{"formula": "Al-terminated θ-CuAl2(110) under a thin melt-quenched SiC layer", "case": "layer of 44 atoms per nm², mean of 2 samples, cut with its top layer 1.35 Å above the next (Al) layer, termination variant 1, 163 Å² surface cell", "xc": "r2SCAN", "remark": "not checked against measurements; a learned potential made the layer", "k∥-conserving fraction of electron reflection": 0.30, "probability of electron reflection into another band": 0.48}
{"formula": "Si-terminated C54 TiSi2(010) with a flat, clean surface", "case": "cut with its top layer 0.72 Å above the next (Ti) layer, 163 Å² surface cell, with a the shortest axis and c the longest", "xc": "r2SCAN", "remark": "not checked against measurements; the bare face reconstructs in this cell", "k∥-conserving fraction of electron reflection": 0.76, "probability of electron reflection into another band": 0.37}
{"formula": "Cl-adsorbed Si-terminated CoSi2(100) surface of the fluorite phase, 1 Cl atom per cell", "case": "113 Å² surface cell", "xc": "r2SCAN", "remark": "not checked against measurements; the bare face reconstructs in this cell", "k∥-conserving fraction of electron reflection": 0.45, "probability of electron reflection into another band": 0.47}
{"formula": "bcc Mo(100) roughened by a two-layer-high mound of about one monolayer of its own atoms", "case": "159 Å² surface cell", "xc": "r2SCAN", "remark": "not checked against measurements; the bare face reconstructs in this cell", "k∥-conserving fraction of electron reflection": 0.35, "probability of electron reflection into another band": 0.46}
{"formula": "Al-terminated L12 Al3Sc(100) roughened by 0.5 monolayer of its own atoms on random lattice sites", "case": "mean of 2 samples, 134 Å² surface cell", "xc": "r2SCAN", "remark": "not checked against measurements", "k∥-conserving fraction of electron reflection": 0.33, "probability of electron reflection into another band": 0.35}
{"formula": "fcc copper (111) surface with 5.6 nitrogen atoms per square nanometer, deposited at random sites and annealed", "case": "mean of 2 samples, 89 Å² surface cell", "xc": "r2SCAN", "remark": "not checked against measurements; some of the deposited atoms didn't stay", "k∥-conserving fraction of electron reflection": 0.26, "probability of electron reflection into another band": 0.00}
{"formula": "S/Ir(100) (fcc) with one S adatom per cell", "case": "118 Å² surface cell", "xc": "r2SCAN", "remark": "not checked against measurements", "k∥-conserving fraction of electron reflection": 0.79, "probability of electron reflection into another band": 0.24}
{"formula": "Si-terminated fluorite NiSi2(111) with one surface Si vacancy per cell", "case": "cut with its top layer 0.78 Å above the next (Ni) layer, 151 Å² surface cell", "xc": "r2SCAN", "remark": "not checked against measurements", "k∥-conserving fraction of electron reflection": 0.85, "probability of electron reflection into another band": 0.24}
{"formula": "fcc Rh(110) with a thin Rh2O3 capping layer generated by melt-quench", "case": "layer of 45 atoms per nm², mean of 2 samples, 123 Å² surface cell", "xc": "r2SCAN", "remark": "not checked against measurements; a learned potential made the layer", "k∥-conserving fraction of electron reflection": 0.27, "probability of electron reflection into another band": 0.51}
{"formula": "C/Rh(110) (fcc) with one C adatom per cell", "case": "123 Å² surface cell", "xc": "r2SCAN", "remark": "not checked against measurements", "k∥-conserving fraction of electron reflection": 0.78, "probability of electron reflection into another band": 0.30}
{"formula": "Pd/Si-terminated Fe2P-type Pd2Si(0001) with one adsorbed N atom per cell", "case": "cut with its top layer 1.75 Å above the next (Pd/Si) layer, termination variant 1, 145 Å² surface cell", "xc": "r2SCAN", "remark": "not checked against measurements", "k∥-conserving fraction of electron reflection": 0.69, "probability of electron reflection into another band": 0.29}
{"formula": "MnP-type PtSi(010) roughened by a half-monolayer strip of its own atoms between two straight steps", "case": "steps about 11.9 Å apart, 134 Å² surface cell", "xc": "r2SCAN", "remark": "not checked against measurements", "k∥-conserving fraction of electron reflection": 0.35, "probability of electron reflection into another band": 0.38}